Calculated properties

DFT (PBEsol) run on tetragonal Si5TaTi4 [P4/mmm, tetragonal] finished: density of states within about 0.2 eV of the Fermi level = 0.590 states/eV per atom
mTASK run on tetragonal LuNiPt2 [P4/mmm, tetragonal] finished: density of states within about 0.2 eV of the Fermi level = 0.545 states/eV per atom, mean Fermi velocity = 3.960 10⁵ m/s, spin polarisation near the Fermi level = -64.62 %, largest spin moment on one atom = 0.563 μB